DFT results

Compound & Space group & Case & Theory & Calculated band-gap energy [eV] \\
\hline
Au8In & C2/m & - & BLYP & 0.00 \\
Ta2WCo5 & Pmmm & - & PBEsol & 0.00 \\
Ir4Sb3AsS4 & R3 & - & PBE0 & 2.69 \\
ZnInNO & Pmc2_1 & (010) facet, 11.6 Å film & HSE06 & 1.06 \\
Nb11W & Immm & (001) facet, 14.7 Å film & r²SCAN & 0.00 \\
ScVO3 & R-3 & - & PBEsol & 0.00 \\
Sc3Ru2IrAl3 & P-62m & (10-10) facet, 17.6 Å film & HSE06 & 0.00 \\
Ca3MnGa3Ge2 & - & (10-10)-cut slab, about 12 Å thick (on the ordered crystal's own axes) & HSE06 & 0.00 \\
Y2ZnIn & - & (110) film, about 10 Å thick, with Al for the outermost In & HSE06 & 0.00 \\
CuCoS2 & R-3m & (11-20) surface, 8.3 Å film & PBEsol & 0.00 \\
YPd6Zn5 & - & (010)-cut slab, about 12 Å thick ({110} on the underlying tetragonal axes), with Pt for the outermost Pd & HSE06 & 0.00 \\
SrNiCu2 & R-3m & (10-10) facet, 4.7 Å film & r²SCAN & 0.00 \\
CaMgAu2 & - & (10-10) film, about 9 Å thick (on the ordered crystal's own axes) & HSE06 & 0.00 \\
CsFeI2Br & C2/m & - & HSE06 & 2.52 \\
NaNpCO5 & Pmn2_1 & (100) facet, 12.2 Å film & HSEsol & 0.86 \\
BaMgAu2Zn & I-4m2 & (100) facet, 8.7 Å film & HISS & 0.00 \\